Computed values

## Pd2AgSn (C2/m)
SevenNet-l3i5 (machine-learned potential) results
volume: 17 Å³/atom